DFT results

Q: What does DD-RSH-CAM give for rhodium on the gallium site in monoclinic gallium(III) oxide (Wyckoff position 4i, 6-fold coordinated by O, average bond length 2.00 Å)?
A: The zero phonon line (electron capture at charge +1) is 3.46 eV, the relaxation energy (electron capture at charge +1) is 0.84 eV, the mean phonon energy (electron capture at charge +1) is 85 meV, the lower bound on the Huang Rhys factor (electron capture at charge +1) is 9.9, the classical barrier to nonradiative capture (electron capture at charge +1) is 2.04 eV and the emission peak if radiative (electron capture at charge +1) is 2.62 eV.

Task: estimate the ωB97X-D3(BJ) result for gaseous GaMeEt⁺ (singlet, cation of: ethyl(methyl)gallium).
Answer: Hirshfeld charge on the Ga atom 0.85 e, Hirshfeld charge on the methyl ligand 0.05 e and Hirshfeld charge on the ethyl ligand 0.10 e

Q: What does r2SCAN give for B on Si's site next to a vacancy of O in α-quartz SiO2 [P3221] (net spin 0 μB at charge +1 and 1 μB at charge 0, in a metastable form at charge +1) (remark: other motions may carry the capture; the carrier changes its orbital on the way; one vibration describes it poorly; such barriers missed their lab check, and real ones can be far lower)?
A: The Marcus capture barrier (electron capture at charge +1) is 0.21 eV.

Q: What does PBEsol give for monoclinic (P21/c) ZrO2 with Fe on 12.5% of the cation sites and compensating vacancies on 3.12% of the O sites (stress-free, one quasi-random Zr28Fe4O62 cell) (remark: not checked against measurements)?
A: The mean optical permittivity is 5.61.

Task: estimate the PBEsol result for the exchange of a solute Ir atom with a neighboring Al vacancy in aluminum [Fm-3m] (jump vector (0, 0.5, 0.5) in fractional coordinates, jump length 2.83 Å) (remark: not checked against measurements).
Answer: energy barrier 1.47 eV

Q: What does DD-r2SCAN give for a vacancy–fluorine defect pair (V_Si–F_i) in zinc-blende GeSi [F-43m] (ordered alloy, total magnetic moment 0 μB for q = +1 and 1 μB for q = 0) (remark: the same atoms are lower as another defect; the carrier changes its orbital on the way; from an extrapolated curve; such barriers missed their lab check, and real ones can be far lower)?
A: The classical capture barrier from the configuration-coordinate curves (electron capture at charge +1) is 0.82 eV.

Q: What does r2SCAN give for slip by 1/2[1-11] on (110) in W [Im-3m] (remark: not checked against measurements)?
A: The unstable stacking fault energy (relaxed only along the normal) is 1942 mJ/m², the fraction of the slip at the energy's maximum (relaxed only along the normal) is 0.5 and the greatest restoring stress (relaxed only along the normal) is 23.13 GPa.

Q: What does BEEF-vdW on rescaled rev-vdW-DF2 geometries give for a layer of atomic O on the Rh(100) surface (O coverage of 10.4 atoms/nm²) (remark: the same calculation in rev-vdW-DF2 missed its lab check on pure metals; the layer reconstructs the surface, and other reconstructions may be lower)?
A: The mean adsorption energy per O atom (O taken from gaseous H2O minus H2, negative if exothermic) is 0.79 eV.

Task: estimate the r2SCAN+rVV10 result for the removal of one surface atom as RuO3(g) on initially bare Ru(0001), after adsorbing 11.9 O per nm² (0.76 nm² cell) (remark: not checked against measurements; an upper bound).
Answer: removal energy (at the easiest site found, with any ligands taken from the surface) 7.88 eV

Task: estimate the ωB97M-V//r2SCAN+rVV10 result for the reaction N-AlCl2* + NH3 → N-AlCl(NH2)* + HCl (co-reactant's ligand exchange; following N-H* + AlCl3 → N-AlCl2* + HCl; the grafted Al is bonded to one N and two NH2 of the surface) on β-Si3N4(0001) with 6.0 NH2 and 6.0 NH per nm² (1.50 nm² cell) (remark: r2SCAN+rVV10 missed its lab check on barriers).
Answer: activation barrier (from an intermediate) 0.80 eV, transition-state energy (relative to the separated reactants) 0.35 eV, reverse barrier (from an intermediate) 0.80 eV and overall barrier (largest rise from any state to a later one, desorption included) 1.72 eV

Q: What does ωB97M-V//ωB97X-D3(BJ) give for the process e⁻ + Ge(NCO)4 → Ge(NCO)3⁻ + NCO (DEA, gas phase) (remark: not checked against measurements)?
A: The thermochemical threshold energy at 0 K is 0.09 eV.

Q: What does r2SCAN+rVV10//rev-vdW-DF2 give for cyclo-CH2CHCHCHCHCH adsorbed on the N/Ti-terminated TiN(100) surface (remark: the same calculation in rev-vdW-DF2 missed its lab check)?
A: The formation energy (against CH4(g) and H2(g)) is 6.32 eV.

Q: What does binary-encounter-Bethe (BEB) theory on Hartree-Fock orbitals with an ωB97M-V threshold give for gaseous GeCl3(NSi2H6) (name: trichloro(disilylamino)germane) (remark: not checked against measurements)?
A: The total electron-impact ionization cross section at 100 eV is 19.9 Å², the total electron-impact ionization cross section at 200 eV is 15.3 Å², the total electron-impact ionization cross section at 500 eV is 8.75 Å² and the total electron-impact ionization cross section at 1000 eV is 5.24 Å².

Q: What does ωB97M-V/SMD//B3LYP-D4 give for the first saddle point on the reaction path for Si–O bond rupture by H3PO4 in water-solvated Si(OSiH3)(OH)2-OH (cluster model for SiO2) (3 further explicit waters, etchant at 1 mol/L, associative path; at this point: Si-O forms and H transfer)?
A: The Si-O Wiberg bond order (bond to the leaving group) is 0.60, the intrinsic atomic orbital charge on the central Si is 1.89 e, the intrinsic atomic orbital charge on the leaving O is -0.79 e and the Si-O Wiberg bond order (forming bond) is 0.41.

Task: estimate the HSE06 result for a nitrogen–hydrogen defect pair (N_O–H_i) in monoclinic hafnia (charge +1, spin 1/2, on the O site with 3 Hf at a mean 2.08 Å, about C1 symmetry, nucleus: Hf with 6 O at 2.05 to 2.24 Å and 1 N at 2.17 Å, 2.17 Å from the atom with the most spin) (remark: this charge is never the stable one).
Answer: net spin on the atom (in its Voronoi cell) -0.010 electrons, net s spin on the atom (in its PAW sphere) -0.001 electrons and net d spin on the atom (in its PAW sphere) -0.010 electrons

Task: estimate the HSE06 on r2SCAN geometries result for an O atom (neighbours In at 2.08 Å (which has 4 O), In at 2.20 Å (5 O), In at 2.22 Å (5 O), In at 2.23 Å (5 O); 2.3 Å from the defect) at an O vacancy (charge 0; the missing O was bonded to 3 In; nearest metals In at 1.7 Å, In at 1.9 Å, In at 2.3 Å, In at 3.1 Å and Ga at 3.3 Å) in amorphous InGaZnO_x (In/Ga/Zn molar ratio 2/1/1) (remark: such values missed their lab check; a learned potential made the glass).
Answer: quadrupole coupling C_Q of ¹⁷O -2.25 MHz and field-gradient asymmetry η 0.16

Q: What does DD-r2SCAN give for a tin–fluorine defect pair (Sn_Ga–F_i) in IGZO [P2/m] (cations ordered, energetically most favourable configuration at each charge) (remark: not checked against measurements)?
A: The transition level above valence band (+1/0) is 1.15 eV, the pressure coefficient of the transition level's height above the valence band (+1/0) is -30 meV/GPa and the pressure coefficient of the transition level's depth below the conduction band (+1/0) is 53 meV/GPa.

Q: What does RPBE//rev-vdW-DF2 give for dissociation of adsorbed CH3C(CH2)NCH into CH3C(CH)NCH* and H* on Si-terminated CoSi2(111) (remark: not checked against measurements)?
A: The reaction energy (each species adsorbed separately) is 0.03 eV.

Task: estimate the ωB97M-V//ωB97X-D3(BJ) result for the reaction CuCl(NH3)(g) → Cu(NH3)(g) + Cl(g) (remark: not checked against measurements).
Answer: bond dissociation energy at 0 K 5.00 eV

Task: estimate the HSE06 on r2SCAN geometries result for an O atom (bonded to 3 In and 1 Zn; 2.75 Å from the defect) at interstitial H (charge -1; as a hydroxyl; nearest metals Zn at 2.5 Å, Ga at 2.5 Å, Zn at 2.5 Å, In at 2.6 Å and In at 2.8 Å) in amorphous InGaZnO_x (In/Ga/Zn molar ratio 3/1/1) (remark: such values missed their lab check; a learned potential made the glass; it may ionize in a larger cell; metals trap two of the electrons, and in HSE06 such forms are almost never as stable as charge +1; includes a lasting rearrangement of the glass).
Answer: quadrupole coupling C_Q of ¹⁷O 3.29 MHz

Task: estimate the HSE06 result for palladium on the silicon site in 3C-silicon carbide [F-43m] (remark: less sure for a partly filled d or f shell).
Answer: transition level above valence band (+2/+1) 0.50 eV, transition level below conduction band (+2/+1) 1.73 eV, transition level above valence band (+1/0) 1.02 eV, transition level below conduction band (+1/0) 1.21 eV, transition level above valence band (0/-1) 1.55 eV and transition level below conduction band (0/-1) 0.68 eV

Q: What does DD-RSH-CAM give for Ce on Al's site in α-Al2O3 [R-3c] (remark: not checked against measurements)?
A: The emission width at 300 K (hole capture at charge 0) is 0.79 eV.

Q: What does optB88-vdW//rev-vdW-DF2 give for vanadium disilicide(20-21) [P6222] (outer planes as cut: VSi2/Si/VSi/VSi2 at depths of 0.0/0.6/0.7/1.3 Å) (remark: not checked against measurements)?
A: The surface energy is 2.24 J/m².

Task: estimate the one-shot HSE06 on r2SCAN+rVV10 orbitals and geometries result for a free-standing (11-20) film of 10 cation layers cut from wurtzite (P63mc) AlN (with 1 NH3 taken up on each face per 27 Å² cell) (remark: not checked against measurements; sensitive to the arrangement of H; the k-mesh can miss a band edge).
Answer: ionisation energy (mean of both faces) 6.09 eV, electron affinity (mean of both faces) 1.84 eV and calculated band gap (counting any surface states) 4.25 eV

Task: estimate the PBE0-D3(BJ)//ωB97X-D3(BJ) result for the gas-phase dissociative ionization e⁻ + GeEtCl2 → GeCl2⁺ + C2H5 + 2 e⁻ (remark: not checked against measurements).
Answer: thermochemical threshold energy at 0 K 11.22 eV

Q: What does B3LYP-D4/C-PCM give for the third transition state in the aqueous cleavage of the Ge-N bond of Ge(OH)3-NHGe(OH)3 (a cluster model of the oxidised surface of a nitride of Ge) by water (3 further explicit waters, in pure water, associative path; at this point: Ge-N breaks)?
A: The Ge-N distance (bond to the leaving group) is 2.683 Å and the magnitude of the imaginary frequency is 49 cm-1.

Task: estimate the DD-RSH-CAM result for a tellurium substitutional in carbon [Fd-3m].
Answer: transition level above valence band (+2/+1) 3.32 eV and transition level below conduction band (+2/+1) 2.23 eV

Q: What does RPBE//rev-vdW-DF2 give for N2(ads) on Al3Ta(110) with Al termination (remark: the same calculation in rev-vdW-DF2 missed its lab check)?
A: The adsorption energy (negative if bound) is 0.71 eV and the formation energy (against NH3(g) and H2(g)) is 2.32 eV.

Q: What does HSE06 give for polar o-phase ZrO2 (Pca2_1) doped with Sc on 6.25% of cation sites, with 1.56% of the O sites vacant for charge compensation and a further 1.56% vacant uncompensated (fully relaxed (zero stress), one Zr30Sc2O62 SQS realization, single ferroelectric domain, Voigt axes 1 ∥ long lattice vector and 3 ∥ P counted from fluorite) (remark: not checked against measurements)?
A: The piezoelectric constant d33 is -1.8 pm/V, the piezoelectric constant d31 is -3.0 pm/V, the piezoelectric constant d32 is -2.1 pm/V, the piezoelectric constant d15 is -3.0 pm/V, the piezoelectric constant d24 is 8.3 pm/V and the piezoelectric constant d33,f of a clamped film (along c) is -3.31 pm/V.

Task: estimate the PBE0-D3(BJ)//ωB97X-D3(BJ) result for the gas-phase dissociative ionization e⁻ + BH2(AsH3) → BH2⁺ + AsH3 + 2 e⁻ (remark: not checked against measurements; the neutral has a lower form).
Answer: thermochemical threshold energy at 0 K 9.67 eV

Task: estimate the LC-ωPBE-D3(BJ)/SMD//B3LYP-D4 with no outer waters result for the aqueous equilibrium [WOF3(OH)(H2O)] + HF ⇌ [WOF4(H2O)] + H2O (remark: not checked against measurements, and ωB97M-V/SMD's mean absolute error on binding constants is 8.1 log units).
Answer: log10 of the equilibrium constant at 25 °C 2.4

Task: estimate the r2SCAN+rVV10 on r2SCAN geometries result for amorphous BN (sp²-bonded) containing one interstitial Mg atom (q = 0, average of the lowest-energy sites of the cells) (remark: not checked against measurements; the glass is a bond-switching model; the glass settled further in some cells).
Answer: solution energy (against bulk Mg) -1.83 eV and solution energy (against a free Mg atom) -3.65 eV